DFT results

Ca4 N4 Ti1 in P-1, No. 2 (-1% uniaxial strain along [001]) was studied in GGA-PBEsol, where its orientationally averaged effective hole mass (harmonic average) equals 1.387 m₀, its strain energy equals 0.433 meV per atom and its σ_uniaxial (tensile > 0) equals -0.811 GPa.
Within r²SCAN, Cl6 In1 Sc1 in C2, No. 5 is found to have an orientationally averaged effective hole mass (harmonic average) of 2.255 m₀.
CsRbH2Cl4 in I422 (at 1 GPa) was studied in HSE06 (remark: doubtful), where its orientationally averaged effective hole mass (harmonic average) equals 1.474 m₀.
Ge1 I6 Mn2 in P-31m, No. 162 was studied in TASK, where its orientationally averaged effective hole mass (harmonic average) equals 1.246 m₀ and its max. atomic spin moment m_s equals 4.516 Bohr magnetons.
Within r2SCAN+D3(BJ)-ATM, BaSr2AlO4F in I4/mcm is found to have an orientationally averaged effective hole mass (harmonic average) of 1.914 m₀.
Within r²SCAN, Cr2 Ga1 Na1 O8 in C2/m, No. 12 (+3.6% biaxial strain in the (100) plane) (remark: doubtful) is found to have an orientationally averaged effective hole mass (harmonic average) of 2.268 m₀.
Ag1 Cd2 Cu3 Se8 Si2 in C2, No. 5 was studied in r²SCAN, where its orientationally averaged effective hole mass (harmonic average) equals 0.317 m₀.
O2 Pb2 Se2 Zr1 in I4/mmm, No. 139 (+3% uniaxial strain along [110]) was studied in r2SCAN+SOC, where its orientationally averaged effective hole mass (harmonic average) equals 0.261 m₀, its strain energy equals 11.18 meV per atom and its σ_uniaxial (tensile > 0) equals 5.693 GPa.
Within GGA-PBEsol, In2 O3 in C2/m, No. 12 (at 2 GPa) is found to have an orientationally averaged effective hole mass (harmonic average) of 1.176 m₀.
Ca5 N2 S1 Se1 in Cm, No. 8 was studied in r²SCAN (remark: doubtful), where its orientationally averaged effective hole mass (harmonic average) equals 1.732 m₀.
Ba1 Fe1 O6 Se1 in P312, No. 149 was studied in GGA-PBEsol (remark: doubtful: the gap is so narrow that the bands may be inverted), where its orientationally averaged effective hole mass (harmonic average) equals 1.806 m₀.
Within r²SCAN, Rb2ZnGeSe4 in P42/mcm (remark: doubtful) is found to have an orientationally averaged effective hole mass (harmonic average) of 0.913 m₀.
CaZrO3 in R-3c was studied in LAK, where its orientationally averaged effective hole mass (harmonic average) equals 0.796 m₀.
AgH4C2N3S2 in P21/c, No. 14 was studied in r2SCAN+D3(BJ), where its orientationally averaged effective hole mass (harmonic average) equals 1.290 m₀.
C4H9NO4Se in Pc, No. 7 (at 4.5 GPa) was studied in r2SCAN+D3(BJ)-ATM, where its orientationally averaged effective hole mass (harmonic average) equals 1.362 m₀.
Ca1 O3 Pd1 in P63/mmc, No. 194 (at 4 GPa) was studied in LDA, where its orientationally averaged effective hole mass (harmonic average) equals 1.885 m₀.